| crystal | symmetry | case | method | result |
|---|---|---|---|---|
| HfN6Ta5 | #164 | B substituting for N (B_N) (site 3 of 3), site fraction 1/24 | DFT (PBEsol) | density of states within about 0.4 eV of the Fermi level 0.324 states/eV per atom |
| (010) GaIn2Mg3 surface | #65 | 6.8-Å-thick slab | DFT-LDA | density of states within about 0.2 eV of the Fermi level 0.535 states/eV per atom |